Simulation summary

1. Co5Cu2 [Immm], (100) surface, 6.2 Å film: AM05 (remark: doubtful) spin polarisation near the Fermi level -72.47 %
2. Ru4RhNi [P3m1], (11-20) surface, 5.3 Å film: r2SCAN (remark: doubtful) spin polarisation near the Fermi level 1.00 %, largest spin moment on one atom 1.391 μB
3. monoclinic Ce2Br5 [P21/m, no. 11]: PBEsol (remark: doubtful: differences from other cells or methods may come from unequal k-meshes, smearings or other settings) spin polarisation near the Fermi level 92.37 %
4. monoclinic Ni3Ag3TeO8 [C2/m, no. 12]: r2SCAN (remark: doubtful: the average over energy may be far from the value at the Fermi level itself, and can even change the other way) spin polarisation near the Fermi level 89.63 %
5. trigonal CoRu5 [P-3m1, no. 164], Ag_Ru center (site 5 of 5), 10% Ag doping: HSE06 (remark: doubtful: the run may have ended in a false, metastable or unconverged electronic or spin state) spin polarisation near the Fermi level -6.13 %, net spin moment of the cell 4.199 μB
6. Ti2ZrMoTe8 [P2/m], sheet, 2 layers: r2SCAN (remark: not the ground state; doubtful) spin polarisation near the Fermi level 37.28 %
7. ZrCr2Al4 [I4/mmm], neutral Cr vacancy, 28-atom cell: r2SCAN (remark: doubtful) spin polarisation near the Fermi level 5.03 %, net spin moment of the cell 4.326 μB, largest spin moment on one atom 2.863 μB
8. tetragonal Ni12Pt2FeMn [P4/mmm, no. 123], neutral H_i center, supercell of 32 atoms: PBEsol (remark: doubtful: the average over energy may be far from the value at the Fermi level itself, and can even change the other way) spin polarisation near the Fermi level -37.85 %
9. Ti4TaFe5 [P4/mmm]: PBEsol (remark: doubtful) spin polarisation near the Fermi level 48.78 %
10. tetragonal Co2UGe2 [I4/mmm, no. 139], Cu_Co center, 1 in every 10 substituted: PBEsol (remark: doubtful) spin polarisation near the Fermi level 53.71 %, net spin moment of the cell 12.82 μB
11. cubic ZnNi2Mn [Fm-3m, no. 225], (110) facet, d_slab = 6.0 Å: r2SCAN+rVV10 (remark: doubtful) spin polarisation near the Fermi level -35.80 %
12. tetragonal SnTiSc2N [P4/mmm, no. 123], Fe_Sn center, 12.5% Fe doping: r2SCAN spin polarisation near the Fermi level -2.08 %, largest spin moment on one atom 2.801 μB